DFT results

PBE run on ordered ZnS0.5Se0.5 (P-4m2) finished: energy relative to the R3m ordering = -2.481 meV atom⁻¹
vdW-DF-cx run on GaAl3As3Sb (Ima2) (remark: doubtful: it includes the strain energy of another functional's geometry) finished: energy relative to the R3m ordering = 2.843 meV atom⁻¹
WC run on Sc4In3N7 (R-3m), 29% unlike-species pairs, R-3m ordering finished: energy relative to the R3m ordering = 0.656 meV atom⁻¹
LDA run on Cd3HgSTe3 (Ima2) finished: energy relative to the R3m ordering = 0.257 meV atom⁻¹
AM05 run on CuAu-ordered Ga0.5Al0.5As (P-4m2) (remark: doubtful: it includes the strain energy of another functional's geometry) finished: energy relative to the R3m ordering = 0.940 meV atom⁻¹
MACE-MPA-0 (machine-learned potential) run on GaB3SbAs3 (R3m), 50% unlike-species pairs, Cm ordering finished: energy relative to the R3m ordering = 0.000 meV atom⁻¹
AM05 run on Al2NP (R3m), 50% unlike-species pairs, Pm ordering (remark: doubtful: it includes the strain energy of another functional's geometry) finished: energy relative to the R3m ordering = -0.016 meV atom⁻¹
HSEsol run on ordered In0.5Ga0.5Sb (F-43m) (remark: doubtful: it includes the strain energy of another functional's geometry) finished: energy relative to the R3m ordering = 0.557 meV atom⁻¹
GFN1-xTB (tight binding) run on ordered In0.5Al0.5P (F-43m) finished: energy relative to the R3m ordering = 0.852 meV atom⁻¹
revPBE+D3(BJ) run on CuPt-ordered GaAs0.5Sb0.5 (R3m), 50% unlike-species pairs, Pm ordering (remark: doubtful: it includes the strain energy of another functional's geometry) finished: energy relative to the R3m ordering = -0.103 meV atom⁻¹
r2SCAN run on ordered AlP0.5Sb0.5 (R3m), 50% unlike-species pairs, Pm ordering (remark: doubtful: it includes the strain energy of another functional's geometry) finished: energy relative to the R3m ordering = -0.006 meV atom⁻¹
PBEsol run on ordered Ga0.5Al0.5N (F-43m) finished: energy relative to the R3m ordering = 0.013 meV atom⁻¹
SevenNet-l3i5 (machine-learned potential) run on Bi3Sb5 (Cm), Cm order with 42% unlike pairs finished: energy relative to the R3m ordering = 7.551 meV atom⁻¹
PET-MAD-S 1.6+D3(BJ) (machine-learned potential) run on ordered CdSe0.5Te0.5 (Ima2) finished: energy relative to the R3m ordering = -2.530 meV atom⁻¹
PBEsol run on TiSiC2 (Pm), 67% unlike-species pairs, Pm ordering finished: energy relative to the R3m ordering = 48.83 meV atom⁻¹
LDA run on antimony arsenide (P2/m) (remark: doubtful: it includes the strain energy of another functional's geometry) finished: energy relative to the R3m ordering = 33.64 meV atom⁻¹
MACE-MPA-0 (machine-learned potential) run on ordered Ga0.5Al0.5P (Ima2) finished: energy relative to the R3m ordering = -0.762 meV atom⁻¹
MACE-MPA-0 (machine-learned potential) run on Cs2ZnSeSO6 (R-3m), 0% unlike-species pairs, R-3m ordering finished: energy relative to the R3m ordering = 2.595 meV atom⁻¹
PBE run on Ga2PSb (Ima2) finished: energy relative to the R3m ordering = -5.362 meV atom⁻¹
SCAN run on Y3Sc4N7 (R-3m), 14% unlike-species pairs, R-3m ordering (remark: doubtful: it includes the strain energy of another functional's geometry) finished: energy relative to the R3m ordering = 1.425 meV atom⁻¹